gaseous TaCl3(OiPr)⁺, singlet, cation of: trichloro(isopropoxo)tantalum; ωB97X-D3(BJ); Ta–Cl distance (center to ligand): 2.226 Å; internuclear separation R(Ta–O): 1.775 Å; smallest chlorine–tantalum–chlorine angle: 110 deg; widest Cl–Ta–Cl angle: 111 deg; smallest Cl–Ta–O valence angle: 108 deg; widest Cl–Ta–O angle: 109 deg
gaseous TaCl⁻, quartet, anion of: tantalum monochloride; ωB97X-D3(BJ); internuclear separation R(Ta–Cl): 2.431 Å
intermediate in the gas-phase ligand-exchange reaction TaCl5 + AlI3 → TaCl4I + AlClI2, singlet, both breaking and forming bonds present; ωB97X-D3(BJ); tantalum–chlorine distance for the bond that the reaction cleaves: 2.57 Å; Ta-Cl MBO (bond broken on reaction): 0.53; aluminum–iodine distance for the bond that the reaction cleaves: 2.58 Å; Al-I MBO (bond broken on reaction): 0.73; d(Ta–I) for the bond formed by the reaction: 2.87 Å; Ta-I Mayer bond order (bond formed by the reaction): 0.67
TaF5 + Al(CH3)2Cl → TaClF4 + Al(CH3)2F (gas-phase ligand exchange); ωB97X-D3(BJ); r_Ta–Cl (new bond in product 1): 2.27 Å; Mayer bond order between the newly bonded Ta and Cl atoms in the first product: 1.19; partial atomic charge (Hirshfeld) on Ta in product 1: 0.93 e; new Al–F bond length in the second product: 1.67 Å; Mayer bond order between the newly bonded Al and F atoms in the second product: 1.06; net charge on Al in the second product from Hirshfeld population analysis: 0.65 e
post-reaction complex of the ligand exchange Ta(CH3)3Cl2 + AlH3 → TaH(CH3)3Cl + AlH2Cl in the gas phase, total electron spin 0; ωB97X-D3(BJ); tantalum–chlorine distance for the bond that the reaction cleaves: 3.94 Å; Ta-Cl MBO (bond broken on reaction): 0.04; aluminum–hydrogen distance for the bond that the reaction cleaves: 1.68 Å; Al-H MBO (bond broken on reaction): 0.44; d(Ta–H) for the bond formed by the reaction: 1.91 Å; Ta-H Mayer bond order (bond formed by the reaction): 0.48
gaseous TaCl3(OtBu), name: (tert-butoxo)trichlorotantalum; ωB97X-D3(BJ); Ta–Cl distance (center to ligand): 2.302 Å; internuclear separation R(Ta–O): 1.843 Å; smallest chlorine–tantalum–chlorine angle: 100 deg; widest Cl–Ta–Cl angle: 128 deg; smallest Cl–Ta–O valence angle: 102 deg; widest Cl–Ta–O angle: 130 deg
transition state for the protolysis reaction TaCl5 + (CH3)2NNH2 → Ta(CH3N(CH3)NH)Cl4 + HCl in the gas phase, singlet-state reaction; ωB97X-D3(BJ); interatomic distance R(Ta-Cl) of the cleaving bond: 2.74 Å; Mayer bond order of the scissile tantalum–chlorine bond: 0.46; interatomic distance R(H-N) of the cleaving bond: 1.39 Å; Mayer bond order of the scissile hydrogen–nitrogen bond: 0.26; Ta···N separation in the nascent bond: 2.11 Å; BO_Mayer(Ta–N) of the forming bond: 1.22